{"compound": "Nb2RuTe4", "space_group": "C2/m", "system": "(110)-oriented surface, 10.6 Å slab", "method": "hybrid DFT (HSE06)", "remark": "doubtful", "computed Eg (direct) [eV]": 0.452}
{"compound": "HfTiS2Se2", "space_group": "C2/m", "system": "sheet, 1 layer", "method": "HSE06+D3", "computed Eg (direct) [eV]": 0.833}
{"compound": "AgBO2", "space_group": "C2/c", "system": "(001)-oriented surface, 11.4 Å slab", "method": "hybrid DFT (HSE06)", "computed Eg (direct) [eV]": 3.462}
{"compound": "Pb4SnSe2Te3", "space_group": "I4mm", "system": "(100)-oriented surface, 8.9 Å slab", "method": "DFT (PBEsol)", "computed Eg (direct) [eV]": 0.496}
{"compound": "RbTlCdSe2", "space_group": "C2/m", "system": "(010) surface, 8.8 Å film", "method": "PBEsol+D3(BJ)", "computed Eg (direct) [eV]": 1.905}
{"compound": "chalcopyrite CuBSe2", "space_group": "I-42d", "system": "(110)-oriented surface, 7.4 Å slab", "method": "r²SCAN+D3(BJ)-ATM", "computed Eg (direct) [eV]": 1.362}
{"compound": "MgCd2SSe2", "space_group": "Cmc2_1", "system": "(010)-oriented surface, 3.6 Å slab", "method": "HISS", "computed Eg (direct) [eV]": 3.605}
{"compound": "RbZnP", "space_group": "P-6m2", "system": "(11-20)-oriented surface, 8.1 Å slab", "method": "HISS+SOC", "computed Eg (direct) [eV]": 2.119}
{"compound": "orthorhombic In2W3O12", "method": "HISS", "computed Eg (direct) [eV]": 7.139}
{"compound": "Cd2Zn3S5", "space_group": "C2", "system": "(100) surface, 8.8 Å film", "method": "HISS", "computed Eg (direct) [eV]": 2.751}
{"compound": "Ga2SSeTe", "space_group": "Cm", "system": "(010) surface, 3.9 Å film", "method": "hybrid DFT (HSE06)", "computed Eg (direct) [eV]": 3.012}
{"compound": "MgCdZnTe3", "space_group": "Imm2", "system": "(010)-oriented surface, 8.9 Å slab", "method": "HISS", "computed Eg (direct) [eV]": 2.950}